DFT results

Task: estimate the a calculation of effective masses (r2SCAN on HSE06's structure, without spin-orbit coupling) result for CsZr2(AsO4)3 [R-3c].
Answer: density-of-states mass of the electrons 12.81 mₑ, density-of-states mass of the holes 5.37 mₑ, mean hole mass 7.21 mₑ, electrons' least distance to the next band, among the states near their edge 0.00 eV, electron mass in the lightest direction 4.28 mₑ and electron mass in the heaviest direction 7.85 mₑ

Q: What does a calculation of effective masses (r2SCAN on HSE06's structure, without spin-orbit coupling) give for CdZn3Se4 [P-43m]?
A: The density-of-states mass of the electrons is 0.12 mₑ, the density-of-states mass of the holes is 2.23 mₑ, the mean hole mass is 0.76 mₑ, the electrons' least distance to the next band, among the states near their edge is 1.84 eV, the electron mass in the lightest direction is 0.12 mₑ and the electron mass in the heaviest direction is 0.12 mₑ.

Q: What does r2SCAN give for Mg5(PO4)3F [P6_3/m]?
A: The density-of-states mass of the electrons is 0.47 mₑ, the density-of-states mass of the holes is 11.75 mₑ, the electrons' least distance to the next band, among the states near their edge is 2.32 eV, the electron mass in the lightest direction is 0.47 mₑ, the electron mass in the heaviest direction is 0.47 mₑ and the distance from the electrons' edge to the other spin's is 0.00 eV.

Q: What does a calculation of effective masses (r2SCAN on HSE06's structure, without spin-orbit coupling) give for wurtzite gallium phosphide [P6_3mc]?
A: The density-of-states mass of the electrons is 0.44 mₑ, the density-of-states mass of the holes is 0.99 mₑ, the mean hole mass is 0.62 mₑ, the electrons' least distance to the next band, among the states near their edge is 0.38 eV, the electron mass in the lightest direction is 0.19 mₑ and the electron mass in the heaviest direction is 0.55 mₑ.
Measurements on GaP (F-43m) find an electron mass of 0.25 m_e (n-type, cyclotron mass, B along [100], pulsed-field cyclotron resonance). Measurements on GaP (zincblende, F-43m) find a hole mass of 0.5 m_e (300 K).